First-principles data

Within HSE06+D3, C6Cl4O2 (P21/c) (+0.75% biaxial strain in the (001) plane) is found to have a computed minimum direct energy gap of 2.639 eV. Within HSE06, FeAlO4 (I41md) (remark: doubtful) is found to have a computed minimum direct energy gap of 1.184 eV. Within WC, copper mercury titanium sulfide (Cu2HgTiS4) (I-42m, #121) (+2.25% [100] uniaxial strain, lateral dimensions fixed) is found to have a computed minimum direct energy gap of 0.537 eV. LiAg2InCl6 (R3) (on the lattice of LiAg2BiCl6) was studied in HSE06, where its computed minimum direct energy gap equals 3.434 eV. RuAsSe (P2_1, #4) (biaxial ε_∥ = +3%, (001) plane) was studied in HSE06, where its computed minimum direct energy gap equals 1.811 eV, its elastic strain energy equals 32.62 meV/atom and its average in-plane stress (tensile positive) equals 9.612 GPa. Within rev-vdW-DF2, GaSH (Amm2, #38) is found to have a computed minimum direct energy gap of 2.851 eV. ordered Bi2Se1.5Te1.5 (R3m, #160) (under uniaxial strain of +0.8% in the [11-20] direction) was studied in r2SCAN+D3(BJ), where its computed minimum direct energy gap equals 0.432 eV. C6H9BF3NO (P2_1/c, #14) was studied in RS-DDH, where its computed minimum direct energy gap equals 6.780 eV. Within HSE06, ordered Mg0.5Cd0.5S0.5Se0.5 (R3m, #160) is found to have a computed minimum direct energy gap of 2.189 eV. LaSO (Cmce, #64) (biaxial ε_∥ = -2.4%, (010) plane) was studied in PBEsol+D3(BJ), where its computed minimum direct energy gap equals 1.938 eV. ordered NaMg0.5Hg0.5F3 (R3, #146) was studied in HSE06, where its computed minimum direct energy gap equals 4.442 eV. Within HSE06+D3(BJ), WTi3Se8 (P-6m2) (on the lattice of WMo3Se8) (remark: doubtful: the step to a band edge, which was taken from another method's bands, may not hold here) is found to have a computed minimum direct energy gap of 0.973 eV. Within evGW0@PBEsol, hafnium tin platinum sulfide (HfSn2PtS8) (P3m1, #156) (biaxial ε_∥ = +1.2%, (0001) plane) is found to have a computed minimum direct energy gap of 2.183 eV and a median photon energy of the optical transitions of 5.355 eV. PbCd3S2Se2 (R3m, #160) was studied in DD-PBE0, where its computed minimum direct energy gap equals 1.953 eV. Within GLLB-SC, barium lead sulfide (Ba2PbS3) (P-3m1, #164) (cell parameters taken from Ba2CaS3) is found to have a computed minimum direct energy gap of 3.799 eV. Within PBE0-1/3, In2Al5Sb6As (R3m, #160) is found to have a computed minimum direct energy gap of 1.744 eV and a median photon energy of the optical transitions of 5.380 eV. CuScBrI3 (P1, #1) was studied in r2SCAN0+SOC, where its computed minimum direct energy gap equals 4.537 eV. Within HSE06+D3, ordered In0.25Al0.625Ga0.125Te0.5S0.5 (Cm, #8) is found to have a computed minimum direct energy gap of 0.665 eV. Within HSE06, FeTeSe (P2/m, #10) is found to have a computed minimum direct energy gap of 0.699 eV. ordered Zn0.6Hg0.4S0.8Te0.2 (Imm2, #44) (biaxial ε_∥ = +0.8%, (001) plane) was studied in mBEEF, where its computed minimum direct energy gap equals 0.445 eV. barium aluminum oxide (BaAl4O7) (C2/c, #15) (under uniaxial strain of +2.4% in the [001] direction) was studied in r2SCAN, where its computed minimum direct energy gap equals 4.457 eV. COSe (R3m) was studied in r2SCAN+D3(BJ), where its computed minimum direct energy gap equals 4.498 eV. Within LDA, thallium tin chloride (Tl2SnCl6) (Fm-3m, #225) is found to have a computed minimum direct energy gap of 2.037 eV. CClP (I4mm, #107) was studied in HSE06+D3, where its computed minimum direct energy gap equals 4.674 eV, its elastic stiffness c11 equals 2.42 GPa, its elastic stiffness c12 equals 3.45 GPa, its elastic stiffness c13 equals 1.42 GPa, its elastic stiffness c33 equals 5.66 GPa and its elastic stiffness c44 equals -0.84 GPa.